DFT results

With one-shot HSE06 on r²SCAN+rVV10 orbitals and geometries, we obtain for a freestanding ZrO₂ membrane with (100) faces and 6 cation layers, derived from the polar oIII polymorph (Pca2_1) (polar axis c, 1×2 cell, bare, doped with 1 Ge for Zr per 51 Å² cell, dopants in the outermost cation layer) (remark: not checked against measurements) a solution energy (rutile GeO₂ consumed, monoclinic ZrO₂ formed) of -0.442 eV per Ge.